{"formula": "third intermediate in the aqueous cleavage of the Si-N bond of Si(NH2)F2-NHSiH3 (a cluster model of silicon nitride) by H3PO4", "case": "3 further explicit waters, etchant at 1 mol/L, associative path; at this point: adduct", "xc": "B3LYP-D4/C-PCM", "length of the Si–N bond to the leaving group [Å]": 1.933}
{"formula": "Pb-doped monoclinic ZrO2 (P21/c) with Pb on 6.25% of cation sites and charge-compensating vacancies on 3.12% of O sites", "case": "zero stress, one Zr30Pb2O62 special quasirandom structure (SQS)", "xc": "HSE06 on r²SCAN+rVV10 geometries", "remark": "not checked against measurements", "offset of the highest occupied level from that of the polar Pca2_1 phase, aligned at the anions [eV]": -0.03, "ΔE_CBM vs polar Pca21 phase (anion alignment) [eV]": 0.01}
{"formula": "wurtzite GaN(0001) capacitor with short-circuited Rh(111) electrodes", "case": "8 cation layers thick, fcc Rh strained to match the film, abrupt interfaces, single domain", "xc": "RPBE on r²SCAN+rVV10 geometries", "remark": "the same calculation in r2SCAN+rVV10 missed its lab check; includes any change in the interface's bonding", "n-type Schottky barrier for P away from the electrode relative to P toward it [eV]": -0.17}
{"formula": "isolated neutral Rh–Ba atom pair", "case": "most stable electronic state found, E = 0 for the dissociated atoms", "xc": "scalar-relativistic Hartree-Fock", "remark": "not checked against measurements", "interatomic potential at 1.4 Å [eV]": 42.37, "interatomic potential at 1.5 Å [eV]": 26.34, "interatomic potential at 1.6 Å [eV]": 16.17, "interatomic potential at 1.8 Å [eV]": 5.886, "interatomic potential at 2 Å [eV]": 2.269, "interatomic potential at 2.2 Å [eV]": 1.229}
{"formula": "the reaction Ni(CH2CHCH2)(Cp)* → Ni(CH2CHCH)(Cp)* + H* on Al/Ni-terminated NiAl(110)", "xc": "harmonic transition-state theory on optB88-vdW//rev-vdW-DF2", "remark": "the same calculation in rev-vdW-DF2 missed its lab check on barriers", "log₁₀ of the forward rate constant k_f (s⁻¹) at 200 °C": 2.6, "log₁₀ of the forward rate constant k_f (s⁻¹) at 300 °C": 4.2, "log₁₀ of the forward rate constant k_f (s⁻¹) at 400 °C": 5.4, "log10 of the reverse rate coefficient in s⁻¹ per surface site at 300 °C, for unit coverages of the reacting species": -1.8, "base-10 logarithm of the reactive sticking coefficient at 300 °C": -6.7}
{"formula": "Mo3Si", "sg": "Pm-3n", "case": "free-standing 0.46 nm thick (111) film, 7 atomic layers, both faces Si-terminated, 300 K, current along [1-21]", "xc": "RPBE on rescaled r²SCAN geometries", "remark": "not checked against measurements", "G_ball/W (ΔE_F = -0.2 eV) [G₀/nm]": 1.23, "G_ball/W (ΔE_F = -0.1 eV) [G₀/nm]": 1.85, "G_ball/W (ΔE_F = +0.1 eV) [G₀/nm]": 2.58, "G_ball/W (ΔE_F = +0.2 eV) [G₀/nm]": 1.84}
{"formula": "hexagonal Co (cobalt)", "sg": "P63/mmc", "case": "(11-24) surface, unreconstructed (0001) vicinal", "xc": "r²SCAN+rVV10 on rescaled PBEsol geometries", "remark": "not checked against measurements", "surface energy σ [J/m²]": 2.98, "experimental value": "Co (Fm-3m): mean surface energy = 1.95 J/m² (solid at melting point)"}
{"formula": "amorphous In-Ga-Zn oxide (In:Ga:Zn = 3:2:1)", "case": "In atom (bonded to 6 O at 2.13 to 2.33 Å), defect-free, quenched sample 2", "xc": "r2SCAN meta-GGA", "remark": "such values missed their lab check, which had only other elements; a learned potential made the glass", "¹¹⁵In NMR quadrupolar coupling parameter C_Q [MHz]": 178, "EFG asymmetry parameter η": 0.40}
{"formula": "the reaction Rh(acac)3* → Rh(CH3C(O)CHC(CH2)O)(acac)2* + H* on Rh(111) precovered with 5.1 O per nm²", "case": "1.57 nm² cell, acac: acetylacetonate", "xc": "rev-vdW-DF2", "remark": "this method missed its lab check on clean surfaces' barriers; any barrier to entering the layer is left out", "transition-state energy relative to the gas-phase reactant [eV]": -1.23}
{"formula": "cubic Mo (molybdenum)", "sg": "Im-3m", "case": "ledge along [1-11] on the (110)-oriented surface, obtained from the unreconstructed stepped (4 3 -1) surface with single-layer steps and 8.9 Å terraces", "xc": "GGA-PBEsol", "reduction in step energy per period due to relaxation [meV]": 162, "total coordination deficit per step period relative to the terraces (r_cut = 3.25 Å)": 2, "translational period parallel to the ledge [Å]": 2.71, "step height [Å]": 2.21}
{"formula": "SrTiO3 perovskite", "case": "(110) epilayer with 0% biaxial strain, sp. gr. R3c", "xc": "HSE06 on r²SCAN+rVV10 geometries", "remark": "not checked against measurements; its symmetry isn't settled", "calculated E_g [eV]": 3.51}
{"formula": "gas-phase reaction Pt(CO)3(CNMe) → Pt(CO)2(CNMe) + CO", "case": "CNMe: methyl isocyanide", "xc": "a collision-limit estimate on ωB97M(2)//PBE0-D3(BJ)", "remark": "not checked against measurements; at the collision or kT/h limit", "upper-limit estimate of log10(k_∞ / s⁻¹) at T = 300 °C": 13.1, "upper-limit estimate of log10(k_∞ / s⁻¹) at T = 400 °C": 13.1}